Calculated properties

Formula	Functional	Remark	Jump rate per path along the easiest diffusion direction at 25 °C [s⁻¹]	Jump rate per path along the easiest diffusion direction at 100 °C [s⁻¹]	Jump rate per path along the easiest diffusion direction at 250 °C [s⁻¹]	Jump rate per path along the easiest diffusion direction at 400 °C [s⁻¹]
Cu self-adatom on Cu(111) with 25 at.% Zn in the outermost layer	transition-state theory on r2SCAN+rVV10	not checked against measurements; the added element's arrangement is assumed	6.5e+08	3.2e+09	2e+10	5.6e+10